Calculations on the reaction Ru(C5H5)(CO)2* + H2 → RuH(CO)2* + CpH on amorphous WO3 with 4.1 OH per nm² (a model of tungsten's native oxide), carrying the product of O-H* + RuCpEt(CO)2 → O-Ru(C5H5)(CO)2* + C2H6 (surface cell area 1.46 nm²) with rev-vdW-DF2//r²SCAN+rVV10 (remark: not checked against measurements; one patch of a glass that a learned potential made; the precursor's own reaction is doubtful) yield a reaction energy from the separated reactants to the separated products of 1.10 eV. Calculations on H2O adsorbed on a full inhibitor layer of 1-hexyne (bound by BuCCH → C6H9* + ½ H2; 6.3 per nm²) on bare Ru(0001) (1.57 nm² cell) with optB88-vdW//r²SCAN+rVV10 (remark: r2SCAN+rVV10 missed its lab check on layers' densities and losses) yield an energy of molecular adsorption, with negative values meaning bound of -0.17 eV. Calculations on HfCl4 adsorbed on a full inhibitor layer of 1,2,4-triazole (bound by triazole + OH* → C2H2N3* + H2O; 4.2 per nm²), less one molecule per cell, on amorphous HfO2 surface with an OH density of 6.7 nm⁻² (surface cell area 1.19 nm²) with transition-state theory on rev-vdW-DF2//r²SCAN+rVV10 (remark: not checked against measurements; one patch of a glass that a learned potential made; the adsorbed precursor has a lower state, perhaps behind a barrier; with estimated vibrations) yield an Arrhenius activation energy for molecular desorption (250 °C) of 1.22 eV, a log10 k_des (k_des in s⁻¹) for desorption of the intact molecule at 150 °C of 3.0, a log10 k_des (k_des in s⁻¹) for desorption of the intact molecule at 250 °C of 5.8 and a log10 k_des (k_des in s⁻¹) for desorption of the intact molecule at 350 °C of 7.6. Calculations on the reaction O-H* + Ru(tmm)(CO)3 → O-Ru(CO)3(tmm·H)* (Ru(tmm)(CO)3 = tricarbonyl(trimethylenemethane)ruthenium) at a full inhibitor layer of (dimethylamino)dimethyl(3,3,3-trifluoropropyl)silane (bound by SiMe2(C2H4CF3)(NMe2) + H* → SiC5H10F3* + C2H7N; 2.1 per nm²) on amorphous SiO2 surface with an OH density of 4.1 nm⁻² (10 Pa gas pressure, 1.45 nm² cell) with transition-state theory on rev-vdW-DF2//r²SCAN+rVV10 (remark: not checked against measurements; from a constrained structure, not a true saddle; one patch of a glass that a learned potential made; the product can fall back, so it assumes a further step that takes 1 s; the slab has a lower form; with estimated vibrations) yield a log10(net TOF / s⁻¹) at 150 °C, without competing reactions of -19.0, a log10(net TOF / s⁻¹) at 250 °C, without competing reactions of -18.1 and a log10(net TOF / s⁻¹) at 350 °C, without competing reactions of -17.5. Calculations on H2O adsorbed on a full inhibitor layer of 1,2,4-triazole (bound by triazole + NH2* → C2H2N3* + NH3; 3.4 per nm²) on non-crystalline Si3N4 with 4.3 surface NH2 and 4.3 surface NH per square nanometer (surface cell area 1.16 nm²) with ωB97M-V//r²SCAN+rVV10 (remark: r2SCAN+rVV10 missed its lab check on layers' densities and losses; one patch of a glass that a learned potential made; the slab has a lower form) yield an energy of molecular adsorption, with negative values meaning bound of -0.79 eV. With optB88-vdW//r²SCAN+rVV10, we obtain for the reaction Ru(CO)3(tmm·H)* + H2 → RuH(CO)3(tmm·H)* + H* (with that H on an atom that held the fragment) on amorphous MoO3 with 4.1 OH per nm² (a model of molybdenum's native oxide), carrying the product of O-H* + Ru(tmm)(CO)3 → O-Ru(CO)3(tmm·H)* (surface cell area 1.46 nm²) (remark: not checked against measurements; a lower path may exist; one patch of a glass that a learned potential made; the path was followed in a higher electronic state) an Ea from the adsorbed state of 1.95 eV and a ΔETS (vs. separated reactants) of 1.74 eV. With transition-state theory on r²SCAN+rVV10, we obtain for the reaction Mo(CO)6 → Mo(CO)5* + CO* at a full inhibitor layer of bis(dimethylamino)dimethylsilane (bound by SiMe2(NMe2)2 → SiC4H12N* + C2H6N*; 1.1 per nm²), less one molecule per cell, on bare TiN(100) surface (10 Pa gas pressure, 1.78 nm² cell) (remark: not checked against measurements; from a constrained structure, not a true saddle; its electronic state is in doubt; the product can fall back, so it assumes a further step that takes 1 s; with estimated vibrations) a log10(net TOF / s⁻¹) at 150 °C, without competing reactions of 3.1, a log10(net TOF / s⁻¹) at 250 °C, without competing reactions of 2.4 and a log10(net TOF / s⁻¹) at 350 °C, without competing reactions of 1.5. Calculations on the reaction [C6H6N]* + WF6 → F* + [C6H6N]WF5* at a full inhibitor layer of aniline (bound by aniline → C6H6N* + ½ H2; 2.7 per nm²) on clean W(110) (10 Pa gas pressure, 1.48 nm² cell) with transition-state theory on rev-vdW-DF2//r²SCAN+rVV10 (remark: not checked against measurements; from a constrained structure, not a true saddle; the adsorbed precursor is ionized, so this holds only at about one per cell; the product can fall back, so it assumes a further step that takes 1 s; with estimated vibrations) yield a log10(net TOF / s⁻¹) at 250 °C, without competing reactions of -6.8, a log10(net TOF / s⁻¹) at 400 °C, without competing reactions of -8.1 and a log10(net TOF / s⁻¹) at 550 °C, without competing reactions of -9.0. With transition-state theory on rev-vdW-DF2//r²SCAN+rVV10, we obtain for the reaction MoO2Cl2 → MoOCl2* + O* at a full inhibitor layer of 1,3-diisopropylimidazol-2-ylidene (bound by IiPr → C9H15N2* + ½ H2; 2.0 per nm²) on bare Mo(110) (1.54 nm² cell, gas at 10 Pa) (remark: not checked against measurements; from a constrained structure, not a true saddle; its electronic state is in doubt; other bonds change too; the adsorbed precursor is ionized, so this holds only at about one per cell; the inhibitors move aside, over an unknown barrier; the product can fall back, so it assumes a further step that takes 1 s; the reference layer relaxed to a lower form; the top may be a constrained point on the way into the layer; with estimated vibrations) a log10(net TOF / s⁻¹) at 250 °C, without competing reactions of 4.2. Calculations on bis(ethylcyclopentadienyl)ruthenium adsorbed on a full inhibitor layer of p-toluidine (bound by toluidine → C7H8N* + ½ H2; 4.0 per nm²) on clean Cu(111) (surface cell area 1.48 nm²) with rev-vdW-DF2//r²SCAN+rVV10 (remark: not checked against measurements) yield an energy of molecular adsorption, with negative values meaning bound of -0.56 eV. Calculations on the initial uptake of SiH4 with no inhibitor on bare Si(100), with buckled dimers (p(2×2)) versus amorphous Al2O3 with 7.2 OH per nm² (precursor at 10 Pa) with transition-state theory on optB88-vdW//r²SCAN+rVV10 (no better than guessing on published processes) (remark: r2SCAN+rVV10 missed its lab check on sticking probabilities; first steps on ideal surfaces, not a film's selectivity; one patch of a glass that a learned potential made; the slab has a lower form; this approach missed its lab check on selectivity; uptake on Al2O3 is rough) yield a common logarithm of the uptake rate on bare Si normalized to that on Al2O3 at 500 °C of 2.8. Calculations on the reaction O-H* + Ru(cymene)(chd) → O-Ru(cymene)(chd·H)* (Ru(cymene)(chd) = (1,3-cyclohexadiene)(p-cymene)ruthenium) on amorphous Ta2O5 with 4.7 OH per nm² (1.27 nm² cell) with ωB97M-V//r²SCAN+rVV10 (remark: r2SCAN+rVV10 missed its lab check on barriers; a lower path may exist; one patch of a glass that a learned potential made; the slab has a lower form) yield an Ea from the adsorbed state of 1.08 eV and a ΔETS (vs. separated reactants) of -0.55 eV. Calculations on the reaction MoF6 → MoF6* (in which the surface's Si-Ge bond parts) on Si0.5Ge0.5(100) with OH on each dimer's Si and H on its Ge, on alternate sides of the row (10 Pa gas pressure, 1.22 nm² cell) with transition-state theory on HSE06-D3(BJ)//r²SCAN+rVV10 (remark: r2SCAN+rVV10 missed its lab check on sticking probabilities; a spin crossing wasn't calculated; its electronic state is in doubt; one random arrangement of the alloy; other bonds change too; the path was followed in a higher electronic state; with estimated vibrations) yield a log10 of the rate constant of the reverse reaction in s⁻¹ at 250 °C of -7.9. With transition-state theory on rev-vdW-DF2//r²SCAN+rVV10, we obtain for the reaction Ru(cymene)(chd) → Ru(cymene)* + chd* (Ru(cymene)(chd) = (1,3-cyclohexadiene)(p-cymene)ruthenium) on clean Co(0001) (10 Pa gas pressure, 1.47 nm² cell) (remark: this method missed its lab check on sticking probabilities; a lower, reacted state exists) a log10(net TOF / s⁻¹) at 150 °C, without competing reactions of 1.7, a log10(net TOF / s⁻¹) at 250 °C, without competing reactions of 1.2, a log10(net TOF / s⁻¹) at 350 °C, without competing reactions of 0.8 and a log10(net TOF / s⁻¹) at 450 °C, without competing reactions of 0.6. Calculations on the reaction [C6H7N]* + HfCl4 → [C6H7N]·HfCl4 at a full inhibitor layer of aniline (bound by aniline → aniline*; 0.9 per nm²) on amorphous Al2O3 with 7.2 F per nm² (1.11 nm² cell) with rev-vdW-DF2//r²SCAN+rVV10 (remark: not checked against measurements; one patch of a glass that a learned potential made; the slab has a lower form) yield a reaction energy from the separated reactants to the separated products of 1.12 eV.